Simulation summary

crystal & symmetry & case & theory & remark & result \\
\hline
CuBSe$_{2}$ & C2/m & P$_\text{Se}$ (3-fold site), 1 out of 16 & PBEsol+DMFT & - & largest lasting moment of a d shell in the paramagnet 0.015 μB; largest instantaneous moment of a d shell 0.480 μB \\
SrCu$_{3}$O$_{4}$ & Cmmm & neutral V$_\text{Sr}$, simulation box of 32 atoms & PBEsol+DMFT & - & largest lasting moment of a d shell in the paramagnet 0.609 μB; largest instantaneous moment of a d shell 0.917 μB \\
Co$_{3}$Zn & P-6m2 & - & PBEsol+DMFT & - & largest lasting moment of a d shell in the paramagnet 0.734 μB; largest instantaneous moment of a d shell 1.616 μB \\
Ni$_{5}$GeAs & P4/mmm & - & PBEsol+DMFT & - & largest lasting moment of a d shell in the paramagnet 0.059 μB; largest instantaneous moment of a d shell 0.996 μB \\
V$_{3}$FeGaSe$_{8}$ & R3m & - & PBEsol+DMFT & - & largest lasting moment of a d shell in the paramagnet 1.382 μB; largest instantaneous moment of a d shell 2.193 μB \\
Fe$_{3}$Al & I4/mmm & (100) surface, film thickness 4.0 Å & PBEsol+DMFT & - & largest lasting moment of a d shell in the paramagnet 1.881 μB; largest instantaneous moment of a d shell 2.408 μB \\
Mg2FeTaO6 & R3 & - & PBEsol+DMFT & not the ground state & largest lasting moment of a d shell in the paramagnet 4.712 μB; largest instantaneous moment of a d shell 4.739 μB \\
AlB2-type TiB2 & P6/mmm & - & PBEsol+DMFT & - & largest lasting moment of a d shell in the paramagnet 0.060 μB; largest instantaneous moment of a d shell 1.551 μB; mass enhancement of the quasiparticles 1.086 \\
D019 MoCo3 & P63/mmc & - & PBEsol+DMFT & - & largest lasting moment of a d shell in the paramagnet 0.231 μB; largest instantaneous moment of a d shell 1.766 μB; mass enhancement of the quasiparticles 1.528 \\
Ti4CoBi2 & I4/mcm & (101) surface, 6.5 Å film & PBEsol+DMFT & - & largest lasting moment of a d shell in the paramagnet 0.425 μB; largest instantaneous moment of a d shell 1.738 μB; mass enhancement of the quasiparticles 1.308 \\
IrCoCuAl & F-43m & (110) surface, film thickness 8.2 Å & PBEsol+DMFT & - & largest lasting moment of a d shell in the paramagnet 1.557 μB; largest instantaneous moment of a d shell 1.825 μB; mass enhancement of the quasiparticles 2.825 \\
Fe2CoSi & I4/mmm & - & PBEsol+DMFT & - & largest lasting moment of a d shell in the paramagnet 1.006 μB; largest instantaneous moment of a d shell 1.871 μB; mass enhancement of the quasiparticles 2.590 \\
Co3AuN & Pm-3m & Ga substituting for Au, 1 in 8 & PBEsol+DMFT & - & largest lasting moment of a d shell in the paramagnet 0.904 μB; largest instantaneous moment of a d shell 1.613 μB \\
Pt$_{5}$Ni & - & (010)-cut slab, approximately 12 Å thick, with Cu on the outermost Pt sites & PBEsol+DMFT & - & largest lasting moment of a d shell in the paramagnet 0.387 μB; largest instantaneous moment of a d shell 1.035 μB; mass enhancement of the quasiparticles 1.319 \\
Sc$_{4}$Pd$_{2}$CuIn & R-3m & neutral In$_\text{Pd}$, simulation box of 32 atoms & PBEsol+DMFT & - & largest lasting moment of a d shell in the paramagnet 0.029 μB; largest instantaneous moment of a d shell 0.769 μB \\
MnRh$_{2}$In & Fm-3m & Zn$_\text{In}$, 1 out of 8 & PBEsol+DMFT & not the ground state & largest lasting moment of a d shell in the paramagnet 4.023 μB; largest instantaneous moment of a d shell 4.120 μB \\
Mn$_{2}$Ge & P6$_{3}$/mmc & - & PBEsol+DMFT & - & largest lasting moment of a d shell in the paramagnet 2.647 μB; largest instantaneous moment of a d shell 3.025 μB \\
CoPdNi$_{2}$ & P4/mmm & (110) surface, film thickness 5.4 Å & PBEsol+DMFT & - & largest lasting moment of a d shell in the paramagnet 1.800 μB; largest instantaneous moment of a d shell 1.939 μB \\
Ta$_{4}$CoP & I422 & C$_\text{P}$, 1 out of 4 & PBEsol+DMFT & - & largest lasting moment of a d shell in the paramagnet 0.137 μB; largest instantaneous moment of a d shell 1.462 μB \\
Hf$_{2}$NiP & P2$_{1}$/m & (010) surface, film thickness 7.1 Å & PBEsol+DMFT & - & largest lasting moment of a d shell in the paramagnet 0.063 μB; largest instantaneous moment of a d shell 1.055 μB; mass enhancement of the quasiparticles 1.071 \\
ScFeGe & I4/mmm & Zn$_\text{Ge}$, 1 out of 10 & PBEsol+DMFT & - & largest lasting moment of a d shell in the paramagnet 0.404 μB; largest instantaneous moment of a d shell 1.768 μB \\
SrTa$_{4}$O$_{11}$ & P6$_{3}$22 & Fe$_\text{Ta}$ (site 2 of 2), 1 out of 8 & PBEsol+DMFT & - & largest lasting moment of a d shell in the paramagnet 2.997 μB; largest instantaneous moment of a d shell 3.247 μB \\
Fe$_{3}$GaAl$_{2}$ & P4/mmm & Mn$_\text{Fe}$ (14-fold site), 1 out of 12 & PBEsol+DMFT & - & largest lasting moment of a d shell in the paramagnet 2.452 μB; largest instantaneous moment of a d shell 2.837 μB \\
FeCo7 & Fm-3m & Mn substituting for Fe, 1 in 4 & PBEsol+DMFT & - & largest lasting moment of a d shell in the paramagnet 2.300 μB; largest instantaneous moment of a d shell 2.912 μB \\
CoAl$_{2}$S$_{4}$ & I4$_{1}$/amd & Hg$_\text{Al}$, 1 out of 8 & PBEsol+DMFT & not the ground state & largest lasting moment of a d shell in the paramagnet 2.817 μB; largest instantaneous moment of a d shell 2.873 μB \\
CsFeS$_{2}$O$_{8}$ & P-3 & N$_\text{O}$ (2-fold site), with 12.5% nitrogen & PBEsol+DMFT & not the ground state & largest lasting moment of a d shell in the paramagnet 3.964 μB; largest instantaneous moment of a d shell 4.074 μB \\
TaNiP & Pnma & - & PBEsol+DMFT & - & largest lasting moment of a d shell in the paramagnet 0.022 μB; largest instantaneous moment of a d shell 0.983 μB \\
Mn$_{5}$Fe$_{3}$Co$_{4}$Sn$_{2}$Si$_{2}$ & I-42m & - & PBEsol+DMFT & - & largest lasting moment of a d shell in the paramagnet 3.094 μB; largest instantaneous moment of a d shell 3.343 μB \\
NiTeO$_{2}$ & R-3m & F$_\text{O}$, 1 out of 16 & PBEsol+DMFT & - & largest lasting moment of a d shell in the paramagnet 1.872 μB; largest instantaneous moment of a d shell 1.909 μB \\
delafossite PdCoO2 & R-3m & - & PBEsol+DMFT & - & largest lasting moment of a d shell in the paramagnet 0.091 μB; largest instantaneous moment of a d shell 1.032 μB; mass enhancement of the quasiparticles 1.245 \\
Nb$_{6}$RhAu & Pm-3 & - & PBEsol+DMFT & - & largest lasting moment of a d shell in the paramagnet 0.127 μB; largest instantaneous moment of a d shell 1.744 μB \\
V2CS2 & P-3m1 & sheet, 2 layers & PBEsol+DMFT & - & largest lasting moment of a d shell in the paramagnet 0.117 μB; largest instantaneous moment of a d shell 1.746 μB; mass enhancement of the quasiparticles 1.164 \\